isolated slab with 6 metal-atom layers built from bulk ferroelectric Pca21 ZrO2 in the (001) orientation, polar axis [001], adsorbed species: NH2⁻ (positive face) and H⁺ (negative face), 1 each per 27 Å²; LDA on r²SCAN+rVV10 geometries (remark: not checked against measurements); γ_surf (mean of both faces, relative to the crystal and free NH3 at 0 K): 1.4 J m-2; energy with respect to the bulk monoclinic (P21/c) phase and isolated NH3 at 0 K: 435.4 meV per cation; bulk energy difference ΔE, parent phase minus monoclinic (P21/c) phase: 40.1 meV per cation
isolated slab with 5 metal-atom layers built from bulk ferroelectric Pca21 Hf0.5Zr0.5O2 in the (111) orientation, P ∥ c, alternating Hf/Zr planes, 3 H2O(ads) per face and 1 H⁺ moved (P+ face → P− face) per 45 Å²; LDA on r²SCAN+rVV10 geometries (remark: not checked against measurements); γ_surf (mean of both faces, relative to the crystal and free H2O at 0 K): -0.3 J m-2; energy with respect to the bulk monoclinic (P21/c) phase and isolated H2O at 0 K: -31.0 meV per cation; bulk energy difference ΔE, parent phase minus monoclinic (P21/c) phase: 43.3 meV per cation; ΔE per cell for H2O uptake by the bare film (ΔE < 0 is favorable): -10.496 eV
isolated slab with 8 metal-atom layers built from bulk P21/c HfO2 in the (-101) orientation, after replacement of 3 O with 3 NH per 35 Å² on each of the two surfaces; PBEsol on r²SCAN+rVV10 geometries (remark: not checked against measurements); γ_surf (mean of both faces, relative to the crystal and free NH3 and H2O at 0 K): 2.7 J m-2; energy above the monoclinic bulk (space group P21/c), with NH3 and H2O referenced to the free molecules at 0 K: 730.6 meV per cation; ΔE per O → NH substitution vs. the bare slab (NH3 in, H2O out, negative if favorable): 0.869 eV